| Crystal | Symmetry | Functional | Remark | B/G ratio | Longitudinal sound velocity [km s⁻¹] | Sound velocity v_T (shear mode) [km s⁻¹] | Average acoustic velocity [km s⁻¹] | T_Debye [K] | Minimum lattice thermal conductivity [W/m-K] |
|---|---|---|---|---|---|---|---|---|---|
| Zr2CoPdCu2In2 | P-4m2, tetragonal | r²SCAN | metallic, and in good metals electrons carry most of the heat | 2.42 | 4.88 | 2.52 | 2.82 | 329 | 0.85 |